First-principles data

r2SCAN meta-GGA predicts that LaLuY2O6 (lanthanum lutetium yttrium oxide) (Pm) (-3% uniaxial strain along [010], other dimensions held) (remark: doubtful) has a hole effective mass mh* harmonically averaged over directions of 1.163 m₀.
DFT-LDA predicts that SnWO5 (I4mm) (at 3 GPa) (remark: doubtful) has a hole effective mass mh* harmonically averaged over directions of 1.472 m₀.
r²SCAN+D3(BJ) predicts that barium orthoplumbate (Ba2PbO4) (Pbam) (on the lattice of Sr2PbO4) has a hole effective mass mh* harmonically averaged over directions of 1.343 m₀.
TPSS gives Si2P2O (Cmc21) (+1% biaxial strain in the (001) plane) a hole effective mass mh* harmonically averaged over directions of 0.933 m₀.
DFT-LDA gives Zn4GeSi3N8 (P-4) (-0.8% biaxial strain in the (110) plane) (remark: doubtful) a hole effective mass mh* harmonically averaged over directions of 0.744 m₀.
DFT (PBE) predicts that Mn2SeSO8 (Amm2) (+2% biaxial strain in the (001) plane, other dimensions held) has a hole effective mass mh* harmonically averaged over directions of 1.165 m₀, a largest atomic spin magnetic moment of 4.513 Bohr magnetons, an E(ε) − E(0) of 3.429 meV atom⁻¹ and a mean in-plane normal stress in the tension-positive convention of 2.400 GPa.
DFT (PBEsol) predicts that CaAl2SnO6 (calcium aluminum tin oxide) (R32) (remark: doubtful) has a hole effective mass mh* harmonically averaged over directions of 1.919 m₀.
r2SCAN meta-GGA gives Zn3SeTe2 (Imm2) a hole effective mass mh* harmonically averaged over directions of 0.253 m₀.
vdW-DF2 gives Cu2GaAlS4 (copper gallium aluminum sulfide) (I-4) a hole effective mass mh* harmonically averaged over directions of 0.535 m₀.
DFT (PBEsol) gives Li4AgBr5 (lithium silver bromide) (I4/mmm) (at 2 GPa) a hole effective mass mh* harmonically averaged over directions of 0.469 m₀.
r2SCAN meta-GGA predicts that lanthanum scandate (LaScO3) (P3m1) has a hole effective mass mh* harmonically averaged over directions of 1.830 m₀.
DFT (PBEsol) gives Cu2Al2Se3Te (C2) a hole effective mass mh* harmonically averaged over directions of 0.303 m₀.